## reaction of WBr2F3 with HF to form WBrF4 and HBr in the gas phase
transition-state theory with Eckart tunneling on ωB97M-V//ωB97X-D3(BJ) results
remark: this method missed its lab check on rates; overstated, as the saddle lies below the reactants; strong spin-orbit coupling is left out
log10 of the per-collision reaction probability at 100 °C in the high-pressure limit: -2.2
log10 of the per-collision reaction probability at 200 °C in the high-pressure limit: -2.7
log10 of the per-collision reaction probability at 300 °C in the high-pressure limit: -3.0
log10 of the per-collision reaction probability at 400 °C in the high-pressure limit: -3.2

## gas-phase protolysis Ni(CH2CHCH2)Cp + PH3 → Ni(PH2)Cp + CH3CHCH2
transition-state theory with Eckart tunneling on ωB97M-V//ωB97X-D3(BJ) results
remark: this method missed its lab check on rates; needs a change of spin, so may be far slower
log10 of the per-collision reaction probability for the singlet pathway at 100 °C in the high-pressure limit: -15.6
log10 of the per-collision reaction probability for the singlet pathway at 200 °C in the high-pressure limit: -13.3
log10 of the per-collision reaction probability for the singlet pathway at 300 °C in the high-pressure limit: -11.8
log10 of the per-collision reaction probability for the singlet pathway at 400 °C in the high-pressure limit: -10.7

## the gas-phase ligand exchange Hf(N(CH3)2)4 + SiH(CH3)3 → HfH(N(CH3)2)3 + Si(CH3)3(N(CH3)2)
transition-state theory with Eckart tunneling on ωB97M-V//ωB97X-D3(BJ) results
remark: not checked against measurements
log10 of the per-collision reaction probability at 100 °C in the high-pressure limit: -14.0
log10 of the per-collision reaction probability at 200 °C in the high-pressure limit: -12.6
log10 of the per-collision reaction probability at 300 °C in the high-pressure limit: -11.7
log10 of the per-collision reaction probability at 400 °C in the high-pressure limit: -11.0

## gas-phase abstraction pathway from Sn(CH3)4 + CH3 to Sn(CH2)(CH3)3 + CH4
transition-state theory with Eckart tunneling on ωB97M-V//ωB97X-D3(BJ) results
log10 of the per-collision reaction probability at 100 °C in the high-pressure limit: -9.1
log10 of the per-collision reaction probability at 200 °C in the high-pressure limit: -8.0
log10 of the per-collision reaction probability at 300 °C in the high-pressure limit: -7.2
log10 of the per-collision reaction probability at 400 °C in the high-pressure limit: -6.5

## the gas-phase insertion SiH2I2 + SiF2 → SiH2ISiF2I
transition-state theory with Eckart tunneling on ωB97M-V//ωB97X-D3(BJ) results
remark: this method missed its lab check on rates; may be far slower at low pressure
log10 of the per-collision reaction probability at 100 °C in the high-pressure limit: -14.2
log10 of the per-collision reaction probability at 200 °C in the high-pressure limit: -12.3
log10 of the per-collision reaction probability at 300 °C in the high-pressure limit: -11.1
log10 of the per-collision reaction probability at 400 °C in the high-pressure limit: -10.2

## gas-phase silylation W((CH3)3CN)2(N(CH3)2)2 + Si2H6 → W((CH3)3CN)2(N(CH3)2)(SiH3) + SiH3N(CH3)2
transition-state theory with Eckart tunneling on ωB97M-V//ωB97X-D3(BJ) results
remark: not checked against measurements
log10 of the per-collision reaction probability at 100 °C in the high-pressure limit: -19.0
log10 of the per-collision reaction probability at 200 °C in the high-pressure limit: -16.6
log10 of the per-collision reaction probability at 300 °C in the high-pressure limit: -14.9
log10 of the per-collision reaction probability at 400 °C in the high-pressure limit: -13.8

## gas-phase reaction Ru(C2H5)Cp(CO)2 + Si(OH)(NH2)3 → Ru(OSi(NH2)3)Cp(CO)2 + C2H6, second reactant: a molecular model of a silanol on nitride; surface modeled: silicon nitride
transition-state theory with Eckart tunneling on ωB97M-V//ωB97X-D3(BJ) results
remark: not checked against measurements; another of the model's groups binds in the highest saddle, which may lie too low
log10 of the per-collision reaction probability at 100 °C in the high-pressure limit: -28.8
log10 of the per-collision reaction probability at 200 °C in the high-pressure limit: -24.6
log10 of the per-collision reaction probability at 300 °C in the high-pressure limit: -21.7
log10 of the per-collision reaction probability at 400 °C in the high-pressure limit: -19.7

## gas-phase abstraction Si(CH3)3(N(CH3)2) + CF3 → Si(CH2)(CH3)2(N(CH3)2) + CHF3
transition-state theory with Eckart tunneling on ωB97M-V//ωB97X-D3(BJ) results
log10 of the per-collision reaction probability at 100 °C in the high-pressure limit: -8.3
log10 of the per-collision reaction probability at 200 °C in the high-pressure limit: -7.8
log10 of the per-collision reaction probability at 300 °C in the high-pressure limit: -7.4
log10 of the per-collision reaction probability at 400 °C in the high-pressure limit: -7.0

## gas-phase reaction MoH2Cp2 + cyclo[CH2SiH2CH2SiH2] → MoH(CH2SiH2CH2SiH3)Cp2, second reactant: a molecular model of a carbosilane ring of two Si; surface modeled: a low-k organosilicate
transition-state theory with Eckart tunneling on ωB97M-V//ωB97X-D3(BJ) results
remark: not checked against measurements
log10 of the per-collision reaction probability at 100 °C in the high-pressure limit: -39.8
log10 of the per-collision reaction probability at 200 °C in the high-pressure limit: -32.5
log10 of the per-collision reaction probability at 300 °C in the high-pressure limit: -27.7
log10 of the per-collision reaction probability at 400 °C in the high-pressure limit: -24.3

## gas-phase abstraction Mo((CH3)3CN)2Cl2 + SiH3 → Mo((CH3)3CN)2Cl + SiH3Cl
transition-state theory with Eckart tunneling on ωB97M-V//ωB97X-D3(BJ) results
remark: not checked against measurements; overstated, as the saddle lies below the reactants
log10 of the per-collision reaction probability at 100 °C in the high-pressure limit: 0.0
log10 of the per-collision reaction probability at 200 °C in the high-pressure limit: -0.3
log10 of the per-collision reaction probability at 300 °C in the high-pressure limit: -0.9
log10 of the per-collision reaction probability at 400 °C in the high-pressure limit: -1.4

## vapor-phase addition reaction between Nb((CH3)3CN)(N(CH3)2)3 and CH3OH that yields Nb((CH3)3CNH)(N(CH3)2)3(CH3O)
transition-state theory with Eckart tunneling on ωB97M-V//ωB97X-D3(BJ) results
remark: not checked against measurements; may be far slower at low pressure
log10 of the per-collision reaction probability at 100 °C in the high-pressure limit: -8.0
log10 of the per-collision reaction probability at 200 °C in the high-pressure limit: -7.5
log10 of the per-collision reaction probability at 300 °C in the high-pressure limit: -7.2
log10 of the per-collision reaction probability at 400 °C in the high-pressure limit: -6.9

## reaction of Si(NH2)3(OCH3) with NH3 to form Si(NH2)4 and CH3OH in the gas phase
transition-state theory with Eckart tunneling on ωB97M-V//ωB97X-D3(BJ) results
remark: this method missed its lab check on rates
log10 of the per-collision reaction probability at 100 °C in the high-pressure limit: -21.4
log10 of the per-collision reaction probability at 200 °C in the high-pressure limit: -18.0
log10 of the per-collision reaction probability at 300 °C in the high-pressure limit: -15.8
log10 of the per-collision reaction probability at 400 °C in the high-pressure limit: -14.2

## gas-phase abstraction pathway from SiH(CH3)3 + CF3 to SiH(CH2)(CH3)2 + CHF3
transition-state theory with Eckart tunneling on ωB97M-V//ωB97X-D3(BJ) results
log10 of the per-collision reaction probability at 100 °C in the high-pressure limit: -8.3
log10 of the per-collision reaction probability at 200 °C in the high-pressure limit: -7.7
log10 of the per-collision reaction probability at 300 °C in the high-pressure limit: -7.2
log10 of the per-collision reaction probability at 400 °C in the high-pressure limit: -6.8

## reaction of Mo(NH2)F5 with NH3 to form Mo(NH2)2F4 and HF in the gas phase
transition-state theory with Eckart tunneling on ωB97M-V//ωB97X-D3(BJ) results
remark: this method missed its lab check on rates
log10 of the per-collision reaction probability at 100 °C in the high-pressure limit: -10.9
log10 of the per-collision reaction probability at 200 °C in the high-pressure limit: -9.7
log10 of the per-collision reaction probability at 300 °C in the high-pressure limit: -8.9
log10 of the per-collision reaction probability at 400 °C in the high-pressure limit: -8.3

## ligand redistribution SiF4(g) + BCl3(g) → SiClF3(g) + BCl2F(g)
transition-state theory with Eckart tunneling on ωB97M-V//ωB97X-D3(BJ) results
remark: not checked against measurements
log10 of the per-collision reaction probability at 100 °C in the high-pressure limit: -20.1
log10 of the per-collision reaction probability at 200 °C in the high-pressure limit: -16.8
log10 of the per-collision reaction probability at 300 °C in the high-pressure limit: -14.7
log10 of the per-collision reaction probability at 400 °C in the high-pressure limit: -13.1

## reaction of ReF6 with CH3OH to form Re(CH3O)F5 and HF in the gas phase
transition-state theory with Eckart tunneling on ωB97M-V//ωB97X-D3(BJ) results
remark: this method missed its lab check on rates; strong spin-orbit coupling is left out
log10 of the per-collision reaction probability at 100 °C in the high-pressure limit: -10.3
log10 of the per-collision reaction probability at 200 °C in the high-pressure limit: -9.2
log10 of the per-collision reaction probability at 300 °C in the high-pressure limit: -8.5
log10 of the per-collision reaction probability at 400 °C in the high-pressure limit: -8.0